1. Ba2AgSbO6 (I4/m), (100) surface, 5.6 Å film: HSE06 hybrid DFT VBM depth below vacuum 6.30 eV
2. Ti2AlC (R3m), V substituting for Ti (site 1 of 2), 1 in 14: r2SCAN meta-GGA a 3.038 Å, lattice parameter c 20.57 Å, average distance from the dopant site to its 3 nearest neighbors 2.018 Å, relative change in volume per atom -1.172 %
3. BiCuS2 (R-3m), (11-20) surface plane, thickness t = 8.3 Å: HSE06 hybrid DFT VBM depth below vacuum 5.65 eV
4. TiIrPt (P63/mmc), (11-20) surface, 8.7 Å film: vdW-DF3-opt2 electronic DOS in a window of about ±0.2 eV centered on the Fermi energy 0.691 states/eV per atom
5. SrNiAs2 (C2/c), P substituting for As (4-fold site), 1 in 16: r2SCAN meta-GGA a 4.398 Å, lattice constant b 16.31 Å, lattice parameter c 4.425 Å, average distance from the dopant site to its 4 nearest neighbors 2.319 Å, relative change in volume per atom -0.715 %
6. Al10Nb3Ti3 (Cmmm), V_Al^× center (next to 6 Al, 2 Nb and 4 Ti), 32 atoms/cell: HSE06 hybrid DFT electronic DOS in a window of about ±0.4 eV centered on the Fermi energy 0.416 states/eV per atom
7. ZnPd6Cr (Pmmm), Hg_Zn center, 1 in every 4 substituted: HISS electronic DOS in a window of about ±0.4 eV centered on the Fermi energy 0.393 states/eV per atom, spin polarization P close to the Fermi level -36.02 %, total spin moment per cell 3.898 μ_B, largest atomic spin magnetic moment 3.733 μ_B
8. CoFe7 (Pmmm), Al_Co center, 1 in every 4 substituted: r2SCAN meta-GGA (remark: doubtful: it includes the strain energy of another functional's geometry) substitution energy E_sub -0.24 eV